Calculated properties

CsNa₅S₃ (space group Amm2, orthorhombic)
functional: DFT-r2SCAN
mean atomic volume: 24.2 Å^3/atom

GeIrO4 (space group P-421m)
functional: r²SCANh
E_form: -1.36 eV per atom

RbSTl (space group F4̄3m, cubic)
functional: r²SCAN+rVV10
E_form: -0.73 eV per atom

Cl₆In₂Ti (space group Fm3̄m, cubic)
functional: DFT-PBE
mean atomic volume: 27.8 Å^3/atom